crystal & case & theory & remark & log10 of k in 1/s for the activated step at a temperature of 400 °C & log10 of k in 1/s for the activated step at a temperature of 600 °C & log10 of k in 1/s for the activated step at a temperature of 800 °C & log10 of k in 1/s for the activated step at a temperature of 1000 °C \\
\hline
Si(110) with H termination away from the reaction site & reaction Ge2H5* → GeH* + GeH4(g) (elimination from an adsorbed fragment; the group's GeH3 leaves with one of its own H atoms) at two bonded surface atoms (Si-Ge2H5 and Si-H), 1.25 nm² cell & transition-state theory on RPBE//r²SCAN+rVV10 & not checked against measurements; the products lie above the transition state & 2.6 & 5.0 & 6.6 & 7.6 \\
H-covered Si(001)-2×1 with unrebonded SB steps & reaction H* + H* → H2(g) (recombinative desorption) at two neighbouring atoms of a step's edge (Ge-H and Ge-H), 4.73 nm² cell & transition-state theory on rev-vdW-DF2//r²SCAN+rVV10 & r2SCAN+rVV10 missed its lab check on barriers; a spin crossing wasn't calculated; a state with two lone dangling bonds may have a lower, spin-polarized form & 2.0 & 4.7 & 6.4 & 7.6 \\